Computed values

ordered CuGaSe1.5S0.5 (C2) by HSE06 (remark: doubtful: it includes the strain energy of another functional's geometry) → energy of mixing from CuGaSe2 and CuGaS2 in the I-42d structure 4.468 meV/atom
CuGaSSe (Cc) by vdW-DF3-opt2 (remark: doubtful: it includes the strain energy of another functional's geometry) → energy of mixing from CuGaSe2 and CuGaS2 in the I-42d structure 4.360 meV/atom